When the (11-20) surface of trigonal lutetium fluoride (space group P-3m1) (7.7 Å thick layer) is calculated with WC, the surface energy σ is 0.51 J m-2.

We ran r2SCAN on a neutral vacancy on the Si sublattice (V(Si)) in ringwoodite (magnesium orthosilicate) (28-site supercell) and found that its mean radial displacement of the defect's first coordination shell (positive outward) is 0.660 Å and its maximum host-atom displacement Δr_max is 0.701 Å.

We ran r2SCAN on the (11-20) surface of rhombohedral HfNb2VC4 (space group R3m) (7.9 Å thick layer) (remark: doubtful: it includes the strain energy of another functional's geometry) and found that its surface energy σ is 3.23 J m-2.

We ran PBE on tetragonal AgCuIn4 (space group I422) and found that its DOS within ~0.2 eV of EF is 0.417 states/eV per atom.